Computed values

PBEsol on r2SCAN geometries gives Ir diffusion by exchange with a vacancy in WC (space group No. 187) (substitutional on the W site, paired with V_W) (remark: the same calculation in r2SCAN missed its lab check) a Q at fixed vacancy concentration of 3.72 eV.

PBEsol on r2SCAN geometries predicts that Mo diffusion by exchange with a vacancy in RuSi (space group No. 221) (substitutional on the Si site, paired with V_Si) (remark: the same calculation in r2SCAN missed its lab check; an upper bound) has a Q at fixed vacancy concentration of 3.03 eV.

RPBE on r2SCAN geometries predicts that Zn migration by the vacancy mechanism in IrAl (space group Pm-3m) (on Al's site, paired with a vacancy of Al) (remark: the same calculation in r2SCAN missed its lab check; an upper bound) has a Q at fixed vacancy concentration of 2.24 eV.

RPBE on r2SCAN geometries gives In diffusion by exchange with a vacancy in TiC (space group No. 225) (substitutional on the C site, paired with V_C) (remark: the same calculation in r2SCAN missed its lab check) a Q at fixed vacancy concentration of 2.73 eV.

RPBE on r2SCAN geometries predicts that Sb diffusion by exchange with a vacancy in IrSi (space group No. 62) (replacing silicon, paired with a silicon vacancy, b the shortest and c the longest axis) (remark: the same calculation in r2SCAN missed its lab check; an upper bound) has a Q at fixed vacancy concentration of 0.96 eV.

optB86b-vdW on r2SCAN geometries predicts that Ir diffusion by exchange with a vacancy in Ti2AlC (space group No. 194) (substitutional on the Al site, paired with V_Al) (remark: the same calculation in r2SCAN missed its lab check) has a Q at fixed vacancy concentration of 0.58 eV.

optB86b-vdW on r2SCAN geometries predicts that Fe diffusion by exchange with a vacancy in TiAlN2 (space group No. 141) (alloy with ordered site occupancy, diffusing atom at a N lattice site, forming a pair with a missing N atom) (remark: the same calculation in r2SCAN missed its lab check; a lower path may be missing) has a Q at fixed vacancy concentration of 2.26 eV.

PBEsol on r2SCAN geometries predicts that Be diffusion by exchange with a vacancy in Ru2Al3 (space group No. 139) (substitutional on the Al site, paired with V_Al) (remark: the same calculation in r2SCAN missed its lab check) has a Q at fixed vacancy concentration of 0.95 eV.